First-principles data

DFT (LDA) run on Ce2SiGe (Pmn21) finished: density of states within about 0.2 eV of the Fermi energy = 2.929 states/eV per atom, near-EF spin polarization = 36.76 %, highest spin magnetic moment among all atomic sites = 0.351 Bohr magnetons